Relaxed structures from a DFT study of these cases:
- MoCl5 adsorbed on a full inhibitor layer of methanesulfonic acid (bound by MeSO3H → CH3SO3* + ½ H2; 5.6 per nm²) on bare TiN(100)
- the reaction [CH3O3S]* + MoCl5 → Cl* + [CH3O3S]MoCl4* at a full inhibitor layer of methanesulfonic acid (bound by MeSO3H → CH3SO3* + ½ H2; 5.6 per nm²) on bare TiN(100)
- the reaction MoCl5 → MoCl4* + Cl* at a full inhibitor layer of methanesulfonic acid (bound by MeSO3H → CH3SO3* + ½ H2; 5.6 per nm²) on bare TiN(100)
- MoCl5 adsorbed on a full inhibitor layer of methanesulfonic acid (bound by MeSO3H → CH3SO3* + ½ H2; 5.6 per nm²), less one molecule per cell, on bare TiN(100)
- the reaction MoCl5 → MoCl4* + Cl* at a full inhibitor layer of methanesulfonic acid (bound by MeSO3H → CH3SO3* + ½ H2; 5.6 per nm²), less one molecule per cell, on bare TiN(100)
- the reaction [CH3O3S]* + MoCl5 → Cl* + [CH3O3S]MoCl4* at a full inhibitor layer of methanesulfonic acid (bound by MeSO3H → CH3SO3* + ½ H2; 5.6 per nm²), less one molecule per cell, on bare TiN(100)

They can include metastable forms and reference structures, such as a clean host or a free molecule. Learned potentials proposed many of the starting structures, and made any amorphous part.

A slab (C10Cl5H30MoN80O30S10Ti80, net moment 1.6 μB), relaxed in r2SCAN+rVV10 with the first 80 atoms held:
246
Lattice="13.3585 0 0 0 13.3585 0 0 0 30" pbc="T T F"
N 0 0 6
N 6.679 0 6
Ti 4.676 0.668 6
Ti 11.355 0.668 6
N 2.672 1.336 6
N 9.351 1.336 6
Ti 0.668 2.004 6
Ti 7.347 2.004 6
N 5.343 2.672 6
N 12.023 2.672 6
Ti 3.34 3.34 6
Ti 10.019 3.34 6
N 1.336 4.008 6
N 8.015 4.008 6
Ti 6.011 4.676 6
Ti 12.691 4.676 6
N 4.008 5.343 6
N 10.687 5.343 6
Ti 2.004 6.011 6
Ti 8.683 6.011 6
N 0 6.679 6
N 6.679 6.679 6
Ti 4.676 7.347 6
Ti 11.355 7.347 6
N 2.672 8.015 6
N 9.351 8.015 6
Ti 0.668 8.683 6
Ti 7.347 8.683 6
N 5.343 9.351 6
N 12.023 9.351 6
Ti 3.34 10.019 6
Ti 10.019 10.019 6
N 1.336 10.687 6
N 8.015 10.687 6
Ti 6.011 11.355 6
Ti 12.691 11.355 6
N 4.008 12.023 6
N 10.687 12.023 6
Ti 2.004 12.691 6
Ti 8.683 12.691 6
Ti 0 0 8.112
Ti 6.679 0 8.112
N 4.676 0.668 8.112
N 11.355 0.668 8.112
Ti 2.672 1.336 8.112
Ti 9.351 1.336 8.112
N 0.668 2.004 8.112
N 7.347 2.004 8.112
Ti 5.343 2.672 8.112
Ti 12.023 2.672 8.112
N 3.34 3.34 8.112
N 10.019 3.34 8.112
Ti 1.336 4.008 8.112
Ti 8.015 4.008 8.112
N 6.011 4.676 8.112
N 12.691 4.676 8.112
Ti 4.008 5.343 8.112
Ti 10.687 5.343 8.112
N 2.004 6.011 8.112
N 8.683 6.011 8.112
Ti 0 6.679 8.112
Ti 6.679 6.679 8.112
N 4.676 7.347 8.112
N 11.355 7.347 8.112
Ti 2.672 8.015 8.112
Ti 9.351 8.015 8.112
N 0.668 8.683 8.112
N 7.347 8.683 8.112
Ti 5.343 9.351 8.112
Ti 12.023 9.351 8.112
N 3.34 10.019 8.112
N 10.019 10.019 8.112
Ti 1.336 10.687 8.112
Ti 8.015 10.687 8.112
N 6.011 11.355 8.112
N 12.691 11.355 8.112
Ti 4.008 12.023 8.112
Ti 10.687 12.023 8.112
N 2.004 12.691 8.112
N 8.683 12.691 8.112
Ti 4.678 0.665 10.224
Ti 11.353 0.671 10.225
Ti 0.669 2.001 10.222
Ti 7.345 2.006 10.227
Ti 3.339 3.343 10.226
Ti 10.02 3.336 10.223
Ti 6.013 4.672 10.224
Ti 12.689 4.679 10.225
Ti 2.006 6.008 10.223
Ti 8.681 6.014 10.226
Ti 11.356 7.344 10.222
Ti 4.674 7.35 10.226
Ti 0.667 8.686 10.225
Ti 7.349 8.68 10.223
Ti 3.342 10.015 10.222
Ti 10.017 10.022 10.225
Ti 6.01 11.359 10.226
Ti 12.692 11.352 10.221
Ti 2.003 12.694 10.225
Ti 8.684 12.688 10.223
N 6.681 0.001 10.26
N 13.357 -0.001 10.258
N 2.674 1.337 10.258
N 9.349 1.335 10.259
N 5.342 2.671 10.259
N 12.024 2.673 10.258
N 1.334 4.007 10.258
N 8.017 4.008 10.259
N 4.01 5.344 10.258
N 10.685 5.343 10.258
N 0.002 6.68 10.258
N 6.677 6.678 10.258
N 2.67 8.014 10.258
N 9.353 8.016 10.258
N 5.346 9.352 10.258
N 12.021 9.35 10.258
N 1.338 10.688 10.257
N 8.013 10.686 10.258
N 4.006 12.022 10.258
N 10.688 12.024 10.258
N 4.685 0.649 12.286
N 11.345 0.688 12.29
N 0.677 1.985 12.282
N 7.337 2.023 12.293
N 10.028 3.321 12.285
N 3.33 3.36 12.291
N 6.02 4.657 12.287
N 12.681 4.697 12.288
N 2.013 5.993 12.284
N 8.673 6.032 12.29
N 11.364 7.329 12.283
N 4.666 7.367 12.292
N 0.659 8.703 12.291
N 7.356 8.665 12.286
N 3.349 9.999 12.282
N 10.009 10.038 12.291
N 12.701 11.335 12.279
N 6.002 11.375 12.292
N 1.995 12.71 12.29
N 8.693 12.672 12.285
Ti 0.001 -0.001 12.378
Ti 6.681 0.001 12.381
Ti 2.672 1.336 12.375
Ti 9.35 1.336 12.379
Ti 5.342 2.671 12.377
Ti 12.023 2.672 12.377
Ti 1.336 4.008 12.376
Ti 8.016 4.008 12.376
Ti 4.009 5.344 12.373
Ti 10.686 5.344 12.374
Ti 0.001 6.681 12.374
Ti 6.678 6.679 12.373
Ti 2.671 8.015 12.375
Ti 9.351 8.015 12.374
Ti 5.344 9.351 12.374
Ti 12.022 9.35 12.374
Ti 1.337 10.686 12.373
Ti 8.014 10.686 12.374
Ti 4.008 12.022 12.373
Ti 10.687 12.022 12.378
O 6.938 0.108 14.387
O 9.11 1.204 14.382
O 2.917 1.451 14.378
O 5.097 2.534 14.384
O 12.272 2.795 14.37
O 1.093 3.88 14.372
O 8.267 4.125 14.38
O 10.442 5.22 14.376
O 4.258 5.46 14.382
O 6.436 6.548 14.383
O 0.253 6.798 14.378
O 2.434 7.879 14.383
O 9.605 8.124 14.378
O 11.782 9.214 14.378
O 5.593 9.464 14.384
O 7.769 10.557 14.382
O 1.593 10.792 14.374
O 3.773 11.878 14.375
O 10.944 12.126 14.368
O 13.125 13.212 14.367
S 7.96 0.788 15.248
S 3.934 2.133 15.24
S 13.289 3.484 15.233
S 9.29 4.806 15.239
S 5.282 6.132 15.241
S 1.276 7.47 15.241
S 10.624 8.809 15.237
S 6.616 10.143 15.241
S 2.607 11.486 15.23
S 11.967 12.806 15.232
H 4.937 0.088 15.835
H 0.938 1.449 15.842
H 10.319 2.769 15.823
H 6.302 4.085 15.803
H 2.29 5.423 15.814
H 11.65 6.774 15.827
H 7.645 8.104 15.81
H 3.615 9.449 15.847
H 12.971 10.765 15.809
H 8.996 12.113 15.823
O 11.423 0.542 15.975
O 7.413 1.869 16.011
O 3.392 3.222 15.995
O 12.741 4.582 15.969
O 8.744 5.89 16.001
O 4.745 7.21 16.017
O 0.738 8.552 16.008
O 10.077 9.894 15.993
O 6.074 11.222 16.012
O 2.064 12.583 15.969
C 4.524 0.939 16.372
C 0.505 2.295 16.369
C 9.891 3.612 16.361
C 5.884 4.924 16.353
C 1.87 6.264 16.36
C 11.224 7.617 16.365
C 7.221 8.942 16.358
C 3.194 10.302 16.375
C 12.558 11.611 16.353
C 8.571 12.952 16.368
H 12.989 1.998 16.943
H 9.325 0.093 16.975
H 3.669 0.65 16.979
H 5.29 1.435 16.963
H 1.232 2.79 17.008
H 9.036 3.298 16.955
H 10.641 4.107 16.974
H 5.032 4.613 16.953
H 6.645 5.416 16.953
H 1.018 5.956 16.96
H 2.63 6.759 16.961
H 10.372 7.309 16.966
H 11.978 8.122 16.965
H 6.37 8.628 16.956
H 7.978 9.442 16.959
H 2.334 10.01 16.975
H 3.949 10.807 16.972
H 11.709 11.322 16.968
H 13.314 12.107 16.959
H 7.722 12.638 16.97
Cl 1.025 0.145 18.946
Cl 10.673 1.689 18.966
Cl 11.605 12.081 19.834
Cl 0.069 3.064 19.935
Mo 12.52 0.889 20.021
Cl 12.509 0.845 22.245

A slab (C10Cl5H30MoN80O30S10Ti80, net moment 1.6 μB), relaxed in r2SCAN+rVV10 with the first 80 atoms held:
246
Lattice="13.3585 0 0 0 13.3585 0 0 0 30" pbc="T T F"
N 0 0 6
N 6.679 0 6
Ti 4.676 0.668 6
Ti 11.355 0.668 6
N 2.672 1.336 6
N 9.351 1.336 6
Ti 0.668 2.004 6
Ti 7.347 2.004 6
N 5.343 2.672 6
N 12.023 2.672 6
Ti 3.34 3.34 6
Ti 10.019 3.34 6
N 1.336 4.008 6
N 8.015 4.008 6
Ti 6.011 4.676 6
Ti 12.691 4.676 6
N 4.008 5.343 6
N 10.687 5.343 6
Ti 2.004 6.011 6
Ti 8.683 6.011 6
N 0 6.679 6
N 6.679 6.679 6
Ti 4.676 7.347 6
Ti 11.355 7.347 6
N 2.672 8.015 6
N 9.351 8.015 6
Ti 0.668 8.683 6
Ti 7.347 8.683 6
N 5.343 9.351 6
N 12.023 9.351 6
Ti 3.34 10.019 6
Ti 10.019 10.019 6
N 1.336 10.687 6
N 8.015 10.687 6
Ti 6.011 11.355 6
Ti 12.691 11.355 6
N 4.008 12.023 6
N 10.687 12.023 6
Ti 2.004 12.691 6
Ti 8.683 12.691 6
Ti 0 0 8.112
Ti 6.679 0 8.112
N 4.676 0.668 8.112
N 11.355 0.668 8.112
Ti 2.672 1.336 8.112
Ti 9.351 1.336 8.112
N 0.668 2.004 8.112
N 7.347 2.004 8.112
Ti 5.343 2.672 8.112
Ti 12.023 2.672 8.112
N 3.34 3.34 8.112
N 10.019 3.34 8.112
Ti 1.336 4.008 8.112
Ti 8.015 4.008 8.112
N 6.011 4.676 8.112
N 12.691 4.676 8.112
Ti 4.008 5.343 8.112
Ti 10.687 5.343 8.112
N 2.004 6.011 8.112
N 8.683 6.011 8.112
Ti 0 6.679 8.112
Ti 6.679 6.679 8.112
N 4.676 7.347 8.112
N 11.355 7.347 8.112
Ti 2.672 8.015 8.112
Ti 9.351 8.015 8.112
N 0.668 8.683 8.112
N 7.347 8.683 8.112
Ti 5.343 9.351 8.112
Ti 12.023 9.351 8.112
N 3.34 10.019 8.112
N 10.019 10.019 8.112
Ti 1.336 10.687 8.112
Ti 8.015 10.687 8.112
N 6.011 11.355 8.112
N 12.691 11.355 8.112
Ti 4.008 12.023 8.112
Ti 10.687 12.023 8.112
N 2.004 12.691 8.112
N 8.683 12.691 8.112
Ti 4.678 0.665 10.223
Ti 11.353 0.671 10.225
Ti 0.669 2.001 10.222
Ti 7.345 2.007 10.227
Ti 3.338 3.343 10.226
Ti 10.02 3.336 10.223
Ti 6.013 4.672 10.224
Ti 12.689 4.679 10.225
Ti 2.006 6.008 10.222
Ti 8.681 6.014 10.226
Ti 11.356 7.344 10.222
Ti 4.674 7.35 10.226
Ti 0.667 8.686 10.225
Ti 7.349 8.68 10.223
Ti 3.342 10.015 10.222
Ti 10.017 10.022 10.225
Ti 6.01 11.358 10.226
Ti 12.692 11.352 10.221
Ti 2.003 12.694 10.224
Ti 8.684 12.688 10.223
N 6.681 0.001 10.26
N 13.357 -0.001 10.258
N 2.674 1.337 10.258
N 9.349 1.335 10.259
N 5.342 2.671 10.259
N 12.024 2.673 10.258
N 1.334 4.007 10.258
N 8.017 4.008 10.259
N 4.01 5.344 10.258
N 10.685 5.343 10.258
N 0.002 6.68 10.258
N 6.678 6.678 10.258
N 2.67 8.014 10.258
N 9.352 8.016 10.258
N 12.021 9.35 10.257
N 5.345 9.352 10.258
N 1.338 10.688 10.257
N 8.013 10.686 10.258
N 4.006 12.022 10.257
N 10.688 12.024 10.258
N 4.685 0.649 12.285
N 11.345 0.688 12.289
N 0.677 1.985 12.282
N 7.337 2.023 12.293
N 10.028 3.321 12.285
N 3.33 3.36 12.291
N 6.021 4.657 12.287
N 12.681 4.697 12.288
N 2.013 5.993 12.284
N 8.673 6.031 12.291
N 11.364 7.329 12.283
N 4.666 7.367 12.292
N 0.659 8.703 12.291
N 7.356 8.665 12.286
N 3.349 9.999 12.281
N 10.009 10.038 12.291
N 12.701 11.335 12.279
N 6.002 11.374 12.291
N 1.995 12.71 12.29
N 8.693 12.672 12.285
Ti 0.001 -0.001 12.377
Ti 6.681 0.001 12.38
Ti 2.672 1.336 12.374
Ti 9.35 1.336 12.378
Ti 5.342 2.671 12.377
Ti 12.023 2.672 12.377
Ti 1.336 4.008 12.376
Ti 8.016 4.008 12.377
Ti 4.009 5.344 12.373
Ti 10.687 5.344 12.375
Ti 0.002 6.681 12.375
Ti 6.678 6.679 12.373
Ti 2.671 8.015 12.375
Ti 9.352 8.015 12.375
Ti 5.344 9.351 12.374
Ti 12.022 9.35 12.373
Ti 1.337 10.686 12.372
Ti 8.013 10.686 12.374
Ti 4.008 12.022 12.373
Ti 10.687 12.022 12.377
O 6.935 0.109 14.386
O 9.108 1.205 14.381
O 2.917 1.453 14.378
O 5.098 2.534 14.384
O 12.273 2.795 14.371
O 1.095 3.88 14.373
O 8.27 4.123 14.383
O 10.444 5.218 14.379
O 4.258 5.46 14.382
O 6.437 6.547 14.383
O 0.253 6.799 14.378
O 2.434 7.88 14.383
O 9.606 8.124 14.379
O 11.782 9.216 14.378
O 5.591 9.462 14.383
O 7.767 10.556 14.382
O 1.593 10.79 14.373
O 3.773 11.876 14.374
O 10.944 12.125 14.367
O 13.124 13.212 14.366
S 7.958 0.788 15.246
S 3.935 2.133 15.239
S 13.289 3.484 15.233
S 9.293 4.802 15.242
S 5.283 6.132 15.241
S 1.276 7.471 15.241
S 10.623 8.813 15.237
S 6.613 10.142 15.241
S 2.605 11.488 15.229
S 11.964 12.809 15.23
H 4.935 0.087 15.833
H 0.938 1.449 15.843
H 10.321 2.762 15.822
H 6.302 4.085 15.802
H 2.29 5.424 15.814
H 11.659 6.786 15.838
H 7.645 8.103 15.809
H 12.969 10.771 15.815
H 8.995 12.113 15.815
H 3.617 9.456 15.856
O 11.419 0.547 15.969
O 7.412 1.868 16.012
O 3.393 3.222 15.995
O 12.742 4.583 15.97
O 8.748 5.884 16.007
O 4.745 7.209 16.017
O 0.737 8.553 16.008
O 10.074 9.9 15.99
O 6.071 11.22 16.013
O 2.06 12.588 15.962
C 4.524 0.938 16.371
C 0.506 2.296 16.37
C 9.894 3.604 16.362
C 5.884 4.924 16.353
C 1.871 6.266 16.36
C 11.223 7.627 16.372
C 7.22 8.941 16.357
C 3.189 10.308 16.379
C 12.555 11.618 16.355
C 8.567 12.948 16.363
H 12.991 2 16.948
H 9.317 0.088 16.975
H 3.669 0.65 16.979
H 5.291 1.433 16.962
H 1.235 2.791 17.007
H 9.04 3.291 16.957
H 10.646 4.097 16.974
H 5.032 4.613 16.953
H 6.646 5.416 16.953
H 1.019 5.959 16.961
H 2.631 6.761 16.959
H 10.367 7.313 16.965
H 11.967 8.14 16.978
H 6.37 8.626 16.956
H 7.977 9.441 16.958
H 2.327 10.014 16.973
H 3.939 10.817 16.981
H 11.706 11.33 16.97
H 13.31 12.116 16.961
H 7.713 12.631 16.957
Cl 1.094 0.131 18.941
Cl 10.721 1.595 18.995
Cl 11.726 12.003 19.868
Mo 12.588 0.833 20.041
Cl 0.089 3.027 19.958
Cl 12.604 0.781 22.266

A slab (C10H30N80O30S10Ti80), relaxed in r2SCAN+rVV10 with the first 80 atoms held:
240
Lattice="13.3585 0 0 0 13.3585 0 0 0 25" pbc="T T F"
N 0 0 6
N 6.679 0 6
Ti 4.676 0.668 6
Ti 11.355 0.668 6
N 2.672 1.336 6
N 9.351 1.336 6
Ti 0.668 2.004 6
Ti 7.347 2.004 6
N 5.343 2.672 6
N 12.023 2.672 6
Ti 3.34 3.34 6
Ti 10.019 3.34 6
N 1.336 4.008 6
N 8.015 4.008 6
Ti 6.011 4.676 6
Ti 12.691 4.676 6
N 4.008 5.343 6
N 10.687 5.343 6
Ti 2.004 6.011 6
Ti 8.683 6.011 6
N 0 6.679 6
N 6.679 6.679 6
Ti 4.676 7.347 6
Ti 11.355 7.347 6
N 2.672 8.015 6
N 9.351 8.015 6
Ti 0.668 8.683 6
Ti 7.347 8.683 6
N 5.343 9.351 6
N 12.023 9.351 6
Ti 3.34 10.019 6
Ti 10.019 10.019 6
N 1.336 10.687 6
N 8.015 10.687 6
Ti 6.011 11.355 6
Ti 12.691 11.355 6
N 4.008 12.023 6
N 10.687 12.023 6
Ti 2.004 12.691 6
Ti 8.683 12.691 6
Ti 0 0 8.112
Ti 6.679 0 8.112
N 4.676 0.668 8.112
N 11.355 0.668 8.112
Ti 2.672 1.336 8.112
Ti 9.351 1.336 8.112
N 0.668 2.004 8.112
N 7.347 2.004 8.112
Ti 5.343 2.672 8.112
Ti 12.023 2.672 8.112
N 3.34 3.34 8.112
N 10.019 3.34 8.112
Ti 1.336 4.008 8.112
Ti 8.015 4.008 8.112
N 6.011 4.676 8.112
N 12.691 4.676 8.112
Ti 4.008 5.343 8.112
Ti 10.687 5.343 8.112
N 2.004 6.011 8.112
N 8.683 6.011 8.112
Ti 0 6.679 8.112
Ti 6.679 6.679 8.112
N 4.676 7.347 8.112
N 11.355 7.347 8.112
Ti 2.672 8.015 8.112
Ti 9.351 8.015 8.112
N 0.668 8.683 8.112
N 7.347 8.683 8.112
Ti 5.343 9.351 8.112
Ti 12.023 9.351 8.112
N 3.34 10.019 8.112
N 10.019 10.019 8.112
Ti 1.336 10.687 8.112
Ti 8.015 10.687 8.112
N 6.011 11.355 8.112
N 12.691 11.355 8.112
Ti 4.008 12.023 8.112
Ti 10.687 12.023 8.112
N 2.004 12.691 8.112
N 8.683 12.691 8.112
Ti 4.677 0.665 10.224
Ti 11.353 0.671 10.226
Ti 0.67 2.001 10.224
Ti 7.345 2.007 10.226
Ti 3.338 3.343 10.226
Ti 10.021 3.336 10.224
Ti 6.013 4.672 10.224
Ti 12.689 4.679 10.226
Ti 2.005 6.008 10.224
Ti 8.681 6.015 10.226
Ti 11.356 7.344 10.224
Ti 4.674 7.351 10.226
Ti 0.666 8.687 10.226
Ti 7.349 8.68 10.224
Ti 3.341 10.016 10.224
Ti 10.017 10.022 10.226
Ti 6.01 11.358 10.226
Ti 12.692 11.351 10.224
Ti 2.002 12.694 10.226
Ti 8.685 12.687 10.224
N 6.681 0.001 10.257
N 13.357 -0.001 10.257
N 2.673 1.337 10.257
N 9.349 1.335 10.257
N 5.342 2.671 10.257
N 12.024 2.673 10.257
N 1.334 4.007 10.257
N 8.017 4.008 10.257
N 4.009 5.344 10.257
N 10.685 5.343 10.257
N 0.001 6.68 10.257
N 6.678 6.679 10.257
N 2.67 8.015 10.257
N 9.352 8.016 10.257
N 5.345 9.352 10.257
N 12.021 9.35 10.257
N 1.337 10.688 10.257
N 8.014 10.686 10.257
N 4.006 12.022 10.257
N 10.688 12.024 10.257
N 4.684 0.651 12.288
N 11.345 0.687 12.293
N 0.677 1.987 12.288
N 7.338 2.022 12.293
N 10.027 3.322 12.288
N 3.33 3.358 12.293
N 6.02 4.658 12.288
N 12.681 4.694 12.293
N 2.012 5.994 12.288
N 8.674 6.03 12.293
N 11.363 7.33 12.288
N 4.666 7.366 12.293
N 0.659 8.702 12.293
N 7.356 8.666 12.288
N 3.348 10.002 12.288
N 10.01 10.038 12.293
N 12.699 11.338 12.288
N 6.002 11.373 12.293
N 1.994 12.709 12.293
N 8.692 12.673 12.288
Ti 6.681 0.001 12.367
Ti 13.357 -0.001 12.367
Ti 2.674 1.337 12.366
Ti 9.349 1.335 12.366
Ti 5.341 2.671 12.367
Ti 12.025 2.673 12.366
Ti 1.334 4.007 12.367
Ti 8.017 4.009 12.366
Ti 4.01 5.345 12.367
Ti 10.685 5.342 12.367
Ti 0.002 6.681 12.367
Ti 6.677 6.678 12.367
Ti 2.67 8.014 12.366
Ti 9.353 8.016 12.366
Ti 5.346 9.352 12.366
Ti 12.02 9.35 12.366
Ti 1.338 10.688 12.367
Ti 8.013 10.686 12.366
Ti 4.005 12.022 12.366
Ti 10.689 12.024 12.367
O 6.929 0.114 14.39
O 9.11 1.204 14.39
O 2.922 1.45 14.39
O 5.102 2.54 14.39
O 12.273 2.786 14.39
O 1.095 3.876 14.39
O 8.265 4.122 14.39
O 10.445 5.212 14.39
O 4.258 5.457 14.39
O 6.438 6.548 14.39
O 0.25 6.793 14.39
O 2.43 7.883 14.39
O 9.601 8.129 14.39
O 11.781 9.219 14.39
O 5.594 9.465 14.39
O 7.774 10.555 14.39
O 1.586 10.801 14.39
O 3.766 11.891 14.39
O 10.937 12.137 14.39
O 13.117 13.227 14.39
S 7.96 0.779 15.242
S 3.952 2.115 15.242
S 13.303 3.451 15.242
S 9.296 4.787 15.242
S 5.288 6.122 15.242
S 1.28 7.458 15.242
S 10.631 8.794 15.242
S 6.624 10.13 15.242
S 2.616 11.466 15.242
S 11.967 12.802 15.242
H 4.978 0.064 15.785
H 0.97 1.4 15.785
H 10.322 2.736 15.785
H 6.314 4.072 15.785
H 2.306 5.408 15.785
H 11.657 6.743 15.785
H 7.649 8.079 15.785
H 3.642 9.415 15.785
H 12.993 10.751 15.785
H 8.986 12.087 15.785
O 11.434 0.51 16.04
O 7.426 1.846 16.04
O 3.418 3.182 16.04
O 12.769 4.518 16.04
O 8.762 5.854 16.04
O 4.754 7.189 16.04
O 0.747 8.525 16.04
O 10.098 9.861 16.04
O 6.09 11.197 16.04
O 2.083 12.533 16.04
C 4.56 0.898 16.343
C 0.553 2.234 16.343
C 9.904 3.57 16.343
C 5.896 4.906 16.343
C 1.889 6.241 16.343
C 11.24 7.577 16.343
C 7.232 8.913 16.343
C 3.225 10.249 16.343
C 12.576 11.585 16.343
C 8.568 12.921 16.343
H 9.333 0.051 16.942
H 3.711 0.579 16.941
H 5.326 1.386 16.941
H 13.061 1.914 16.941
H 1.318 2.722 16.942
H 9.054 3.25 16.941
H 10.668 4.058 16.942
H 5.046 4.586 16.941
H 6.661 5.394 16.941
H 1.038 5.922 16.941
H 2.653 6.73 16.942
H 10.39 7.258 16.941
H 12.005 8.066 16.941
H 6.382 8.594 16.941
H 7.997 9.402 16.941
H 2.375 9.93 16.941
H 3.99 10.737 16.941
H 11.726 11.265 16.941
H 13.341 12.073 16.942
H 7.718 12.601 16.941
